Simulation summary

[PET-MAD-S 1.6 (machine-learned potential)] ordered Mg0.2Hg0.8S0.8Se0.2 in Imm2: lowest q = 0 optical phonon frequency ν_opt (minus sign if imaginary) = 17.96 1/cm